{"formula": "dissociation of adsorbed SiH3CH3 into adsorbed CH3 and SiH3 on the Si-terminated (112) surface of tetragonal MoSi2 carrying 5.6 I atoms per nm²", "case": "lateral cell area: 1.24 nm²", "xc": "harmonic transition-state theory on optB88-vdW//rev-vdW-DF2", "remark": "the same calculation in rev-vdW-DF2 missed its lab check on clean surfaces' barriers; the surface itself rearranges; the barrier may be far too high, as the path may not begin at the reactant's lowest pose; the layer rearranges into a higher form than its reference, and a lower one may exist; the search may have missed a lower arrangement of the layer", "base-10 logarithm of the forward reaction rate constant in s⁻¹ at 200 °C": -13.7, "base-10 logarithm of the forward reaction rate constant in s⁻¹ at 300 °C": -9.4, "base-10 logarithm of the forward reaction rate constant in s⁻¹ at 400 °C": -6.3, "log10 of the site-normalized backward rate constant in s⁻¹ at unit coverages, 300 °C": -2.9}
{"formula": "amorphous SiO2 on β-Ga2O3(-201)", "case": "O atom (bonded to 3 Si at 1.77 to 1.79 Å; 4.8 Å from the defect's centre; 4.2 Å into the amorphous SiO2 from the interface) at an O vacancy (charge +2; 1.3 Å into the amorphous SiO2 from the interface) in a stack", "xc": "r2SCAN ΔSCF on HSE06 geometries", "remark": "atoms' shifts narrowly missed their lab check; one small model of the interface; includes a wider rearrangement of the stack; atoms move off their sites", "O 1s chemical shift relative to the same atom in the absence of the defect [eV]": 2.50}
{"formula": "F adsorbed on clean Nb(110), coverage 4.3 nm⁻²", "case": "removal of one surface atom as Nb(g), A = 0.92 nm² per surface cell", "xc": "rev-vdW-DF2//r2SCAN+rVV10", "remark": "not checked against measurements; an upper bound", "removal energy at the easiest site found, with any ligands taken from the surface [eV]": 8.31}
{"formula": "a-SiO2 terminated by OH at an areal density of 4.1 nm⁻²", "case": "band of the rock of CH3 bonded to Si (mixed with the symmetric Si-O stretch of O bonded to two Si; the highest in wavenumber of 3 such; 2 modes per cell) at the reacting site after the step O-H* + O-SiMe2(NMe2)* → (O)2SiMe2* + HNMe2 (earlier: SiMe2(NMe2)2 binds at O-H and loses NMe2 as HNMe2), A_cell = 1.5 nm²", "xc": "rev-vdW-DF2", "remark": "not checked against measurements; one small patch, and a learned potential made the glass; the product may have lower forms", "IIR per cell (E ⊥ surface) [km/mol]": 24}
{"formula": "C", "sg": "Fd-3m, #227", "case": "H on an interstitial site at the Shockley partial with a 30° angle between Burgers vector and dislocation line, Burgers vector 1/6⟨112⟩, line along ⟨110⟩, glide plane (111), core structure: glide set, with its core atoms paired along the line, one defect per 10.1 Å of line", "xc": "HSE06 on r2SCAN geometries", "remark": "the same calculation in r2SCAN missed its lab check in Si; the core shifts or is rebuilt, so it depends on the defects' spacing", "defect–dislocation binding energy for q = 0, positive for attraction [eV]": 3.10, "defect–dislocation binding energy for q = +1, positive for attraction [eV]": 2.33, "defect–dislocation binding energy for q = -1, positive for attraction [eV]": 3.89}
{"formula": "4H-SiC", "sg": "P63mc", "case": "W on C's site, 4H polytype, hexagonal (h) C site, charge +3, 1 unpaired electron, W relaxed off the site, like an interstitial beside a vacancy, no free-carrier scattering, averaged over directions", "xc": "PBEsol (partly with r2SCAN force constants) + T-matrix and Boltzmann transport", "remark": "the same calculation in r2SCAN missed its lab check on dopants that give free carriers; the defect's scattering is probably a little low; leaves out scattering by the defect's spin or reorientation; rough, as it's largely extrapolated to long waves; from a small supercell, whose images affect the defect strongly", "phononic thermal conductivity at room temperature with 1 × 10²¹ defects per cubic centimetre [W m⁻¹ K⁻¹]": 23.6}
{"formula": "HfSiO4", "sg": "I41/amd", "case": "La on Hf's site next to Ti on Hf's site, charge +1, spin 1, about C1 symmetry, nucleus: O with 1 Si at 1.65 Å and 2 Hf at 2.15 to 2.30 Å, 2.23 Å from the atom with the most spin", "xc": "r2SCAN on HSE06 geometries", "remark": "in a test radical the isotropic part was over 25% off the all-electron value", "isotropic hyperfine parameter a for ¹⁷O [MHz]": -31.2, "A_dip(¹⁷O) (A∥ = A_iso + 2A_dip) [MHz]": -25.1}
{"formula": "ordered AlSb0.75As0.25", "sg": "P-43m, #215", "case": "palladium interstitial (Pd_i), ordered structure, atoms exchanged with the bulk elements", "xc": "rev-vdW-DF2 with HSE06 band edges", "remark": "a lower state may be missing; not checked against measurements", "defect formation energy with EF halfway between the VBM and CBM [eV]": 0.43, "stable charge state q at midgap EF [e]": 0.00}
{"formula": "molecule of O2 occupying an interstice in an amorphous oxide of Ga and Zn in the atomic ratio 1:2", "xc": "r²SCAN", "remark": "a learned potential made the glass; not checked against measurements, and a related check on crystals missed", "standard deviation of the (0/-2) charge transition level across sites adjacent to voids [eV]": 0.10, "standard deviation of the (0/-1) charge transition level across sites adjacent to voids [eV]": 0.19, "standard deviation of the (-1/-2) charge transition level across sites adjacent to voids [eV]": 0.10}
{"formula": "Er-substituted polar orthorhombic ZrO2 with Er on 6.25% of cation sites and 1.56% of the O sites vacant to compensate it", "case": "(111) film, biaxial strain ε = 0%, one Zr30Er2O63 quasirandom cell, lowest-lying unconstrained +P to −P path found, 32 f.u.", "xc": "HSE06 on r2SCAN+rVV10 geometries", "remark": "not checked against measurements", "polarization switching barrier [meV per formula unit]": 28.3}
{"formula": "the gas-phase ligand exchange TiHBr3 + SiH4 → TiH2Br2 + SiH3Br", "xc": "ωB97M-V//ωB97X-D3(BJ)", "remark": "not checked against measurements; the saddle lies below the separated products", "singlet TS enthalpy relative to isolated reactants (T = 298 K) [kJ/mol]": 93.1}
{"formula": "transition state of the gas-phase protolysis Ti(CH3CH(CH3)O)4 + CH3OH → Ti(CH3CH(CH3)O)3(CH3O) + CH3CH(CH3)OH", "case": "reaction path with spin multiplicity 1", "xc": "ωB97X-D3(BJ)", "distance between the H and O atoms of the bond being made [angstrom]": 1.19, "Mayer bond order of the incipient H···O bond": 0.47}
{"formula": "fcc Cu with Ru at its Σ7 (111) twist grain boundary", "case": "sitting substitutionally on Cu positions, solute excess counted as 2.58 solute atoms per nm²", "xc": "LAK + Landauer transport", "remark": "the same calculation in r2SCAN missed its lab check on pure metals' clean boundaries; the solute hardly binds there; the solute's site lies off the boundary plane; the solute changed the boundary's structure; may not be converged", "solute-induced increase in specific grain boundary resistance [fΩ m²]": 0.442, "area-specific resistance [fΩ m²]": 0.547, "average electron reflection coefficient [%]": 37.9, "Landauer conductance per unit area [×10¹⁵ S/m²]": 0.6928}
{"formula": "amorphous InGaO_x (In/Ga = 3/1)", "case": "O atom (bonded to 4 In at 2.09 to 2.41 Å), quenched sample no. 8, free of defects", "xc": "r2SCAN with semicore states", "remark": "such values missed their lab check; a learned potential made the glass; the sign means little, as η is near 1", "¹⁷O QCC (C_Q) [MHz]": 3.01}
{"formula": "B4 GaN with 2.08% As occupancy of the anion site", "case": "mechanically free, Ga48N47As cell, homogeneous polarity inversion along the layered hexagonal pathway", "xc": "r²SCAN", "remark": "not checked against measurements", "polarization switching barrier [meV per formula unit]": 495.6, "ΔE between final and initial polarization states, E_final − E_initial, with dopants kept on their original sites [meV per formula unit]": 0.0, "spontaneous polarisation along c, taken as half the switched charge [μC/cm2]": 132.1}
{"formula": "beta-Ga2O3", "sg": "C2/m, #12", "case": "complex formed by a nitrogen-for-oxygen substitution and an oxygen vacancy (N_O–V_O), O sites with 4 Ga ligands, mean bond length 2.01 Å, and 4 Ga ligands, mean bond length 2.01 Å, net spin moment 1 μB when the charge is +2 and 0 μB when it is +1, metastable geometry at charge +2", "xc": "HISS", "remark": "the host also self-traps holes; from an extrapolated curve; such barriers missed their lab check, and real ones can be far lower", "classical hole capture barrier at charge +1 from the configuration coordinate diagram [eV]": 0.00}
{"formula": "MoC (molybdenum carbide)", "sg": "P-6m2, #187", "case": "Cr_i diffusion", "xc": "optB86b-vdW on r2SCAN geometries", "remark": "not checked against measurements", "migration energy in the (001) plane [eV]": 1.60, "Em (3D), upper bound [eV]": 2.95, "solution energy at the highest saddle point, relative to bulk Cr [eV]": 7.93}
{"formula": "bare NiAl(110)", "case": "ordered monolayer of the sulfonic acid C18H38O3S (R-SO3H → RSO3* + ½ H2, R = octadecyl), 3.46 molecules per nm², 2 per cell", "xc": "BEEF-vdW on rev-vdW-DF2 geometries", "remark": "this kind of calculation missed its lab check; such changes were mostly too negative", "work function change upon coating [eV]": -0.58}
{"formula": "(01-12)-oriented InF3 surface", "case": "ligand transfer F* + GaCl3 → Cl* + GaFCl2, which hands Cl to a top In atom (originally bonded to 6 F), A = 1.17 nm² per surface cell", "xc": "RPBE//r2SCAN+rVV10", "remark": "r2SCAN+rVV10 missed its lab check on barriers; a higher saddle may lie on the way", "forward activation barrier starting from the adsorbed reactant [eV]": 1.09, "apparent activation barrier relative to the separated reactants [eV]": 0.52, "ETS − E_products(ads) [eV]": 0.12}
{"formula": "amorphous InGaO_x (In/Ga = 1/2)", "case": "In atom (neighbours O at 2.13, 2.13, 2.14, 2.20, 2.21 and 2.31 Å; nearest metal Ga at 3.00 Å; 5.85 Å from the defect) at an O vacancy holding one H (charge 0; as H on metal; the missing O was bonded to 1 In and 2 Ga; nearest metals Ga at 1.8 Å, Ga at 1.9 Å, In at 2.5 Å, In at 3.3 Å and Ga at 3.4 Å)", "xc": "HSE06 on r2SCAN geometries", "remark": "not checked against measurements; a learned potential made the glass; this method's Ga and In couplings were 30 to 70% too small in two measured radicals; the isotropic part lacks core polarization; this form is never the stable one in HSE06", "A_iso(¹¹⁵In) [MHz]": 57.5, "A_min(¹¹⁵In) (hyperfine principal value of smallest magnitude) [MHz]": 54.5, "principal hyperfine parameter Aii of ¹¹⁵In (second largest in magnitude) [MHz]": 54.9, "¹¹⁵In A-tensor principal value (largest by absolute value) [MHz]": 63.1}
{"formula": "the reaction Co(tmeda)Cl2* → CoCl2* + tmeda* on Si-terminated CoSi2(111) precovered with 8.1 Cl per nm²", "case": "1.49 nm² cell, tmeda: tetramethylethylenediamine", "xc": "RPBE//rev-vdW-DF2", "remark": "the surface itself rearranges; the clean surface was searched harder than the layer; only an estimate, as no saddle converged; it binds differently on the clean surface", "difference in gas-referenced transition-state energy between the covered and clean surfaces (covered − clean) [eV]": 1.35}
{"formula": "Mo((CH3)3CN)2(N(CH3)2)2 adsorbed on Mo(110) precovered with 24.0 B per nm²", "case": "1.75 nm² cell", "xc": "RPBE//rev-vdW-DF2", "remark": "the same calculation in rev-vdW-DF2 missed its lab check on clean surfaces; the search may have missed a lower arrangement of the layer", "adsorption energy, with more negative values meaning stronger binding [eV]": -0.62, "ΔΔE_ads vs. clean surface (positive = weaker binding) [eV]": -0.18}
{"formula": "(100)-oriented MgO with a clean surface", "case": "ligand transfer O* + WOF4 → O-WOF3* + F*, which hands F to a top Mg atom (originally bonded to 5 O), A = 1.41 nm² per surface cell", "xc": "RPBE//r2SCAN+rVV10", "remark": "not checked against measurements; a higher saddle may lie on the way; the saddle may be that of another motion", "forward activation barrier starting from the adsorbed reactant [eV]": 1.86, "apparent activation barrier relative to the separated reactants [eV]": 0.58, "reverse reaction barrier [eV]": 0.06}
{"formula": "zinc-blende GaAs", "sg": "F-43m", "case": "Zn on Ga's site next to a vacancy of As, charge +2", "xc": "r²SCAN", "remark": "such values missed their lab check, which had only other elements; one k-point can split like atoms by about 0.3 eV", "Ga 2p core-electron binding energy shift ΔCEBE referenced to defect-free bulk (initial-state model, mean of 3 atoms at a distance of 3.7 Å from the defect centre) [eV]": 1.09, "Ga 2p core-electron binding energy shift ΔCEBE referenced to defect-free bulk (initial-state model, mean of 3 atoms at a distance of 4.2 Å from the defect centre) [eV]": 0.33, "Ga 2p core-electron binding energy shift ΔCEBE referenced to defect-free bulk (initial-state model, mean of 3 atoms at a distance of 4.9 Å from the defect centre) [eV]": 0.25}